Task: estimate the LAK on r2SCAN geometries result for an In atom (bonded to 5 O; 2.79 Å from the defect) at an O vacancy holding one H (charge +1; as H on metal; the missing O was bonded to 2 In, 1 Ga and 1 Zn; nearest metals In at 2.1 Å, Zn at 2.2 Å, Ga at 2.2 Å, In at 2.8 Å and Ga at 3.3 Å) in amorphous InGaZnO4 (cooled at 3 K/ps) (remark: such values missed their lab check, which had only other elements; a learned potential made the glass; includes a lasting rearrangement of the glass).
Answer: ¹¹⁵In nuclear quadrupole coupling constant (C_Q) -307 MHz

Q: What does HSE06 on r2SCAN geometries give for an In atom (bonded to 6 O at 2.02 to 2.49 Å) in In-Ga-Zn oxide (amorphous, 10:1:1 metal atomic ratio) (defect-free, quenched sample 1) (remark: such values missed their lab check, which had only other elements; a learned potential made the glass)?
A: The ¹¹⁵In nuclear quadrupole coupling constant (C_Q) is -368 MHz.

Q: What does r2SCAN with semicore states give for an In atom (bonded to 6 O at 2.09 to 2.60 Å) in a-In₂O₃ (defect-free, quenched sample 4) (remark: such values missed their lab check, which had only other elements; a learned potential made the glass)?
A: The ¹¹⁵In nuclear quadrupole coupling constant (C_Q) is 171 MHz.